DFT results

[RPBE on r²SCAN+rVV10 geometries] one Co atom on free-standing monolayer 1T-PtSe2 with one Pt vacancy (remark: not checked against measurements; the top is a crossing of two electronic states; a trap on the path costs more to leave; from below, a trap on the path costs more to leave; leaving the opening costs more; this method shows no barrier at that structure): permeation barrier through the sheet from the upper side, relative to the adsorption site where the atom lands = -0.03 eV